Calculated properties

We ran r²SCAN on the substitutional-interstitial W-N pair (W on the Ru site) in Ru (P6₃/mmc, hexagonal) (separated by 2.02 Å, 4 host atoms adjacent to both, 5 Ru around N, 96-site supercell) and found that its shortest N-Ru distance is 2.00 Å.